First-principles data

* isolated slab with 6 metal-atom layers built from bulk P21/c ZrO<sub>2</sub> in the (-111) orientation, Zr-site Be doping in the second metal layer, 1 Be and 1 vacant O site per 44 Å² of film, uncapped: PBEsol on r2SCAN+rVV10 geometries (remark: not checked against measurements; includes a lasting rearrangement of the host; includes a move of the O vacancy to the surface) E<sub>sol</sub>(Be) per Be, wurtzite BeO absorbed, monoclinic ZrO<sub>2</sub> expelled 2.280 eV per Be, Δ(E<sub>vac</sub>,near − E<sub>vac</sub>,far) on doping (faces near to and far from the dopants) -0.23 eV